Computed values

| compound | space group | theory | result |
|---|---|---|---|
| AsSi₃Te₄Y₈ | R3̄m | r²SCAN+rVV10 | worst-axis resistivity scaling figure of merit ρ0 × λ 51.0 ×10⁻¹⁶ Ω m² |
| Cs3Rb2BaBr6 | C2/m | r²SCAN+rVV10 | worst-axis resistivity scaling figure of merit ρ0 × λ 109 ×10⁻¹⁶ Ω m² |
| Sc2Fe3Ir | P63/mmc | r²SCAN | worst-axis resistivity scaling figure of merit ρ0 × λ 27.0 ×10⁻¹⁶ Ω m²; spin polarization of the current 15 % |
| MnSiSm | P4/nmm | r²SCAN | worst-axis resistivity scaling figure of merit ρ0 × λ 162 ×10⁻¹⁶ Ω m² |
| LaY | Pmmn | r²SCAN | worst-axis resistivity scaling figure of merit ρ0 × λ 61.6 ×10⁻¹⁶ Ω m² |
| ZrPd7Sb2 | I4/mmm | r²SCAN | worst-axis resistivity scaling figure of merit ρ0 × λ 40.6 ×10⁻¹⁶ Ω m² |
| As₂CrMo | Imm2 | r²SCAN | worst-axis resistivity scaling figure of merit ρ0 × λ 375 ×10⁻¹⁶ Ω m² |
| CaCdSn | P-62m | r²SCAN | worst-axis resistivity scaling figure of merit ρ0 × λ 161 ×10⁻¹⁶ Ω m² |
| Ag₅Cu₂La₅ | C2/m | r²SCAN | worst-axis resistivity scaling figure of merit ρ0 × λ 31.1 ×10⁻¹⁶ Ω m² |
| Ca₂Ge₂Pd₅Sn | P4/mbm | r²SCAN | worst-axis resistivity scaling figure of merit ρ0 × λ 24.4 ×10⁻¹⁶ Ω m² |
| La₄Pt₂Rh | C2/m | r²SCAN | worst-axis resistivity scaling figure of merit ρ0 × λ 21.9 ×10⁻¹⁶ Ω m² |
| Sc6NiTe2 | P-62m | r²SCAN | worst-axis resistivity scaling figure of merit ρ0 × λ 43.6 ×10⁻¹⁶ Ω m²; spin polarization of the current 20 % |
| N₅Ti₄ | I4/m | r²SCAN | worst-axis resistivity scaling figure of merit ρ0 × λ 19.6 ×10⁻¹⁶ Ω m² |
| Pd14CuSb | Amm2 | r²SCAN | worst-axis resistivity scaling figure of merit ρ0 × λ 19.9 ×10⁻¹⁶ Ω m²; spin polarization of the current 4 % |
| ScTiIr | Pnma | r²SCAN | worst-axis resistivity scaling figure of merit ρ0 × λ 24.0 ×10⁻¹⁶ Ω m² |
| TiVB4 | P6/mmm | r²SCAN | worst-axis resistivity scaling figure of merit ρ0 × λ 10.1 ×10⁻¹⁶ Ω m² |